With DFT (r2SCAN), we obtain for interstitial Zn at the perfect screw dislocation in cubic gallium(III) arsenide (GaAs) [F-43m, no. 216] (Burgers vector 1/2⟨110⟩, line along ⟨110⟩, core structure: glide set, reconstructed with a double period, one defect per 16.0 Å of line) (remark: this method missed its lab check in Si) a binding energy to the dislocation (positive if they attract, Fermi level 0.14 eV above the valence band) of 1.53 eV and a binding energy to the dislocation (positive if they attract, Fermi level 0.79 eV above the valence band) of 2.35 eV.
Calculations on an O atom (bonded to 3 Ga; 2.84 Å from the defect) at an O vacancy holding one H (charge -1; as H on metal; the missing O was bonded to 1 In, 2 Ga and 1 Zn; nearest metals Ga at 1.7 Å, Zn at 2.1 Å, In at 2.3 Å, Ga at 2.6 Å and Ga at 3.4 Å) in non-crystalline In–Ga–Zn oxide with [In]:[Ga]:[Zn] = 1:4:1 with DFT (r2SCAN) (remark: such values missed their lab check; a learned potential made the glass; metals trap two of the electrons, and in HSE06 such forms are almost never as stable as charge +1; includes a lasting rearrangement of the glass) yield a quadrupole coupling C_Q of ¹⁷O of 5.52 MHz and a field-gradient asymmetry η of 0.24.
With CCSD(T)//ωB97X-D3(BJ), we obtain for gaseous SiCl2(PMe3) (name: dichloro(trimethylphosphine)silicon) (remark: not checked against measurements) an adiabatic electron affinity (the anion is in loosely held pieces) of 0.43 eV and an anion vertical detachment energy (the anion is in loosely held pieces) of 1.68 eV.
With rev-vdW-DF2, we obtain for HF adsorbed on Si-terminated IrSi(011) (axes b < a < c) carrying 5.1 preadsorbed F per nm² (slab cell with a surface area of 1.57 nm²) a net Bader charge on the adsorbate of -0.01 e, a work function change on adsorption of -0.07 eV and a highest harmonic wavenumber of the adsorbate of 3661 cm-1.
Calculations on thermal ALD of NiAl on Al/Ni-terminated NiAl(110) from Ni(dmap)2, then AlCl3, then H2 (doses: 10 Pa for 2 s then 100 Pa for 10 s then 100 Pa for 10 s, with 5 s purges, dmap: 1-dimethylamino-2-propoxide) with a mean-field microkinetic model on rev-vdW-DF2 (worse than guessing on published processes) (remark: this model missed its lab check; growth from the precursor alone may be false; the model has no sink for the precursor's carbon, so any that stays limits growth; saturation is unsure, as dense layers rebuild the surface; unlimited, CVD-like growth from an endless supply of gas, off the film's composition, with solid Al2O3 favoured; not yet steady) yield a net Al growth per cycle (200 °C) of 0.14 atoms/nm² and a net Ni growth per cycle (200 °C) of 3.1 atoms/nm².
Calculations on an O atom (bonded to 3 In and 1 Ga; 3.88 Å from the defect) at interstitial H (charge -1; as H on metal; nearest metals Zn at 1.6 Å, In at 2.0 Å, Zn at 2.4 Å, Zn at 2.6 Å and Zn at 3.2 Å) in non-crystalline In–Ga–Zn oxide with [In]:[Ga]:[Zn] = 5:1:6 with DFT (r2SCAN) (remark: such values missed their lab check; a learned potential made the glass; usually not the lowest form at this charge; includes a lasting rearrangement of the glass) yield a quadrupole coupling C_Q of ¹⁷O of 1.97 MHz and a field-gradient asymmetry η of 0.88.
With rev-vdW-DF2, we obtain for Si2Cl6(ads) → SiCl2SiCl3(ads) + Cl(ads) over EtCp-precovered (1.9 per nm²) Ni/Si-terminated NiSi(111) (slab cell with a surface area of 1.54 nm²) (remark: the barrier may be too low, as DFT didn't follow the whole path) a Si-Cl distance in the transition state (breaking bond) of 2.52 Å, a magnitude of the transition state's imaginary frequency (rigid slab) of 139 cm-1, a net Bader charge on the adsorbate in the transition state of -0.72 e and a zero-point correction to the forward barrier of -0.05 eV.
With transition-state theory with Eckart tunneling on PW6B95-D3(BJ)//ωB97X-D3(BJ), we obtain for the gas-phase oxidative addition of CH3OH to the acetylacetonate complex Rh(C2H4)2(acac), yielding RhH(C2H4)2(CH3O)(acac) (acac: acetylacetonate) (remark: the same calculation in ωB97M-V missed its lab check on rates; may be far slower at low pressure) a log10 of the rate constant in cm³ molecule⁻¹ s⁻¹ (100 °C, high-pressure limit) of -37.7, a log10 of the rate constant in cm³ molecule⁻¹ s⁻¹ (200 °C, high-pressure limit) of -32.9, a log10 of the rate constant in cm³ molecule⁻¹ s⁻¹ (300 °C, high-pressure limit) of -29.6 and a log10 of the rate constant in cm³ molecule⁻¹ s⁻¹ (400 °C, high-pressure limit) of -27.3.
With HISS, we obtain for V_O near the Al2O3/Si(001) interface (2.8 Å into the amorphous Al2O3 from interface 1, the upper (001) face of Si against Al2O3, total charge 0, reaction: the O vacancy + H2 → 2 H on its cations) (remark: one path at one site in one model; not checked against measurements) an energy of the initial state relative to the neutral site alone and H2 in the gas of 0.29 eV, an energy of the transition state relative to the neutral site alone and H2 in the gas of 1.11 eV and an energy of the final state relative to the neutral site alone and H2 in the gas of -0.98 eV.
With optB86b-vdW on r2SCAN geometries, we obtain for Be diffusion by exchange with a vacancy in cubic niobium(IV) carbide (NbC) [Fm-3m, no. 225] (on the Nb sublattice, in a pair with one Nb vacancy) (remark: not checked against measurements; activation energies built on it missed their lab check) a migration barrier (in all three dimensions) of 3.16 eV and a top of the highest hop in which the guest moves (above the lowest guest-vacancy pair) of 1.89 eV.
Calculations on interstitial vanadium diffusion in tetragonal moly disilicide (MoSi2) [I4/mmm, no. 139] with DFT (r2SCAN) (remark: not checked against measurements) yield a migration barrier (within the (001) plane) of 0.83 eV and a migration barrier (in all three dimensions) of 2.29 eV.
With DD-r2SCAN, we obtain for vanadium substituting for Mg in magnesia (MgO) (most stable configuration of each charge state) (remark: not checked against measurements) a transition level above valence band (+1/0) of 4.62 eV, a pressure coefficient of the transition level's height above the valence band (+1/0) of 10 meV/GPa and a pressure coefficient of the transition level's depth below the conduction band (+1/0) of 55 meV/GPa.
Calculations on a Zn atom (bonded to 4 O; 3.41 Å from the defect) at an O vacancy holding one H (charge +1; as H on metal; the missing O was bonded to 4 In; nearest metals In at 2.0 Å, In at 2.4 Å, In at 2.4 Å, In at 2.9 Å and In at 3.4 Å) in a-In-Zn-O (cation ratio In:Zn = 5:1) with DFT (r2SCAN) (remark: such values missed their lab check; a learned potential made the glass) yield a quadrupole coupling C_Q of ⁶⁷Zn of 15.1 MHz and a field-gradient asymmetry η of 0.30.
Calculations on the dissociation of adsorbed CH3CH(CH3)OH into adsorbed CH3CH(CH2)OH and H on F-precovered Rh(111) (9.9 F atoms per nm²) (slab cell with a surface area of 1.01 nm²) with rev-vdW-DF2 (remark: this method missed its lab check on clean surfaces' barriers; any barrier to entering the layer is left out) yield an energy of the transition state relative to the gas-phase reactant of -0.82 eV.
With HSE06-D3(BJ)//r2SCAN+rVV10, we obtain for the etch step *OH + *OH → *O + H2O(g) (H2O forming from OH and a neighbouring OH; once the site has reacted with 2 HF) on hexagonal La2O3(0001) with no adsorbates (A_cell = 1.20 nm²) (remark: not checked against measurements; other bonds change too; the initial surface may have a lower form) a reaction energy (to the separated products) of 1.28 eV and a reaction energy (to the adsorbed products, before desorption) of 0.50 eV.
Calculations on the gas-phase abstraction Co(EtCp)2 + CH3 → Co(cyclo[C(CH2CH2)CHCHCHCH])(EtCp) + CH4 with ωB97X-D3(BJ) yield an activation entropy at 298 K and 1 bar (from separated reactants, triplet path) of -137.0 J/(mol K) and a zero-point contribution to the activation enthalpy (from separated reactants, triplet path) of -3.3 kJ/mol.
With PBEsol on r2SCAN+rVV10 geometries, we obtain for perovskite CaTiO3 with 2 Er for Ti and 1 O vacancy in 8 formula units (lowest arrangement found, stress-free, space group P1, pseudocubic axes a ≤ b ≤ c) (remark: not checked against measurements) a mean Born effective charge of Er along a of 4.33 e, a mean Born effective charge of Er along b of 4.42 e, a mean Born effective charge of Er along c of 4.65 e, a mean Born effective charge of O along a of -2.71 e, a mean Born effective charge of O along b of -2.66 e and a mean Born effective charge of O along c of -2.52 e.
Calculations on an O atom (neighbours Ga at 1.82 Å (which has 4 O), Ga at 1.89 Å (4 O), Ga at 2.12 Å (5 O); 2.59 Å from the defect) at an O vacancy (charge 0; the missing O was bonded to 3 Ga; nearest metals Ga at 1.4 Å, Ga at 1.7 Å, Ga at 2.1 Å, Ga at 3.1 Å and Ga at 3.6 Å) in a-In-Ga-O (cation ratio In:Ga = 1:5) (convolved with a 1 eV broadening function, energies calibrated on the observed peak of ZnO) with LAK with a full core hole on r2SCAN geometries (remark: not checked against measurements; a learned potential made the glass) yield a peak cross-section of the O K-edge absorption (1st of 4 peaks) of 0.41 Mb, a peak cross-section of the O K-edge absorption (2nd of 4 peaks) of 1.12 Mb, a peak cross-section of the O K-edge absorption (3rd of 4 peaks) of 0.68 Mb and a peak cross-section of the O K-edge absorption (4th of 4 peaks) of 0.59 Mb.
With r2SCAN+rVV10, we obtain for the reaction Hf-O + H2 → Hf-H + H-O of one molecule with one Hf-O bond in a-HfAl2O5 (transition state of the reaction at one 1.93 Å bond chosen for a low-energy saddle point, where the Hf under attack has 7 O neighbours and the leaving O has 2 Hf, its other bond lying at 150° to this one) (remark: a learned potential made the glass; the attacked bond doesn't fully break) a distance from the attacked Hf to the leaving O of 2.11 Å, a distance from the attacked Hf to the molecule's attacking H of 1.93 Å, a distance from the molecule's attacking H to the transferred H of 1.24 Å and a distance from the leaving O to the transferred H of 1.07 Å.
With dielectric-dependent r2SCAN hybrid on r2SCAN geometries, we obtain for Si-site Fe at the 90° C-core Shockley partial in cubic carborundum (SiC) [F-43m, no. 216] (Burgers vector 1/6⟨112⟩, line along ⟨110⟩, glide plane (111), core structure: glide set, with the double-period reconstruction, one defect per 12.3 Å of line) (remark: the same calculation in r2SCAN missed its lab check in Si) a binding energy to the dislocation (positive if they attract, Fermi level at mid-gap, charge 0 at the core and -1 in the bulk) of 1.20 eV.
With transition-state theory with Eckart tunneling on PBE0-D3(BJ)//ωB97X-D3(BJ), we obtain for the gas-phase oxidative addition Ir(EtCp)(CO) + NH3 → IrH(EtCp)(NH2)(CO) (remark: the same calculation in ωB97M-V missed its lab check on rates; needs a change of spin, so may be far slower; overstated, as the saddle lies below the reactants; may be far slower at low pressure; strong spin-orbit coupling is left out) a log10 of the rate constant in cm³ molecule⁻¹ s⁻¹ (100 °C, singlet path, high-pressure limit) of -9.3, a log10 of the rate constant in cm³ molecule⁻¹ s⁻¹ (200 °C, singlet path, high-pressure limit) of -9.8, a log10 of the rate constant in cm³ molecule⁻¹ s⁻¹ (300 °C, singlet path, high-pressure limit) of -10.4 and a log10 of the rate constant in cm³ molecule⁻¹ s⁻¹ (400 °C, singlet path, high-pressure limit) of -10.9.
With DFT (r2SCAN), we obtain for Cl substitution for Cu at the (112)[1-10] symmetric tilt GB in CuAl2 (θ phase) (areal solute density 1/0.83 nm⁻²) (remark: not checked against measurements; the solute relaxes over 1 Å off that site) a segregation energy from its most stable form, off the lattice sites beside an empty Cu site, in bulk CuAl2 (negative if bound) (most stable site) of -1.48 eV.
With PBEsol on r2SCAN geometries, we obtain for Sn on Zr's site in amorphous Ru50Zr50 (mean over sites) (remark: not checked against measurements; a learned potential made the glass; only 1 site gave a value; sites were chosen for an easy hop of the host's atom) a binding energy to a neighbouring Zr vacancy (positive if they attract) of 0.23 eV and a barrier to hop into a neighbouring Zr vacancy of 0.36 eV.
Calculations on CH3CHNCH3 adsorbed on Al/Cu-terminated η2-CuAl(001) (axes b < c < a) with detailed balance with unit sticking on optB88-vdW//rev-vdW-DF2 (remark: the same calculation in rev-vdW-DF2 missed its lab check on binding energies) yield a log10 of the desorption rate constant in s⁻¹ (200 °C) of -1.8, a log10 of the desorption rate constant in s⁻¹ (300 °C) of 1.7 and a log10 of the desorption rate constant in s⁻¹ (400 °C) of 4.1.
Calculations on As_Pt at the unstable stacking fault along the 1/6[11-2] slip path on (111) in cubic platinum (Pt) [Fm-3m, no. 225] with DFT (r2SCAN) yield a Bader charge of As (on the site nearest the fault plane) of 0.51 e, a distance from As to its nearest atom (on the site nearest the fault plane) of 2.574 Å, a Bader charge of As (far from the fault) of 0.51 e, a distance from As to its nearest atom (far from the fault) of 2.647 Å and a relaxation volume (far from the fault) of 1.1 Å³.
With ωB97M-V/C-PCM//B3LYP-D4, we obtain for aqueous-phase scission of the Si-N linkage of the cluster Si(NHSiH3)(NH2)2-NH2 (model for Si3N4) by HO2⁻, keeping the anion's O-O bond unbroken (associative pathway, 3 additional explicit waters, etchant concentration 1 mol/L) (remark: this method missed its lab check) a Gibbs energy of the product complex relative to the separated reactants (25 °C) of -15.9 kJ/mol.
With DFT (r2SCAN), we obtain for an O atom (bonded to 1 Ga and 2 Zn; 3.82 Å from the defect) at an O vacancy (charge 0; the missing O was bonded to 3 Ga; nearest metals Ga at 1.6 Å, Ga at 1.7 Å, Zn at 3.4 Å, Zn at 3.4 Å and Ga at 3.5 Å) in amorphous Ga-Zn oxide (Ga:Zn = 2:1) (remark: not checked against measurements; a learned potential made the glass; includes a lasting rearrangement of the glass; with the core hole its sign may differ) an initial-state O 1s binding-energy shift (relative to its element's mean in the defect-free film) of -0.80 eV and an initial-state O 1s binding-energy shift (relative to the same atom without the defect) of -0.04 eV.
Calculations on gaseous c-C5HF7 (name: 1,3,3,4,4,5,5-heptafluorocyclopentene) with G0W0@ωB97X-D3(BJ)//ωB97X-D3(BJ) (remark: not checked against measurements) yield a binding energy of occupied level 17 (counted from the highest, with levels of like energy grouped) of 20.5 eV, a binding energy of occupied level 18 (counted from the highest, with levels of like energy grouped) of 21.1 eV, a binding energy of occupied level 19 (counted from the highest, with levels of like energy grouped) of 22.0 eV, a binding energy of occupied level 20 (counted from the highest, with levels of like energy grouped) of 22.3 eV, a binding energy of occupied level 21 (counted from the highest, with levels of like energy grouped) of 24.7 eV and a binding energy of occupied level 22 (counted from the highest, with levels of like energy grouped) of 25.1 eV.
With PBE0-D3(BJ)//ωB97X-D3(BJ), we obtain for the reactant complex of the gas-phase oxidative addition IrCl3 + N2H4 → Ir(NH2)2Cl3 (triplet) (remark: not checked against measurements; strong spin-orbit coupling is left out) an enthalpy at 298 K relative to the separated reactants of -182.3 kJ/mol.
Calculations on an O atom (bonded to 1 Ga and 3 Zn; 3.32 Å from the defect) at an O vacancy holding one H (charge -1; as H on metal; the missing O was bonded to 1 Ga and 3 Zn; nearest metals Ga at 1.7 Å, Zn at 1.9 Å, Zn at 2.1 Å, Zn at 2.3 Å and Ga at 3.5 Å) in amorphous Ga-Zn oxide (Ga:Zn = 1:2) with HSE06 on r2SCAN geometries (remark: such values missed their lab check; a learned potential made the glass; metals trap two of the electrons, and in HSE06 such forms are almost never as stable as charge +1) yield a quadrupole coupling C_Q of ¹⁷O of 2.75 MHz.
Calculations on the elementary step CH2CHCH2(ads) → CH2CHCH(ads) + H(ads) on SiCl-precovered (5.7 nm⁻²) δ-Ni2Si(100) with Ni termination, indexed in the b < a < c setting (slab cell with a surface area of 1.05 nm²) with rev-vdW-DF2 (remark: not checked against measurements; the layer rearranges into a higher form than its reference, and a lower one may exist) yield a reaction energy (each species adsorbed separately) of 0.47 eV.
With hybrid DFT (HSE06), we obtain for an oxygen vacancy close to the interface between nitrided SiO2 and Si(001) (d = 0.9 Å into Si from interface 1, 2 bonded Si neighbours) (remark: one site in one model; one charge is only metastable; this method missed its lab check) a transition level above valence band of amorphous SiO2 (0/-2) of 6.07 eV, a transition level below conduction band of amorphous SiO2 (0/-2) of 1.40 eV, a transition level above valence band of Si (-1/-2) of 1.52 eV, a transition level below conduction band of Si (-1/-2) of -0.39 eV, a transition level above valence band of amorphous SiO2 (-1/-2) of 5.33 eV and a transition level below conduction band of amorphous SiO2 (-1/-2) of 2.14 eV.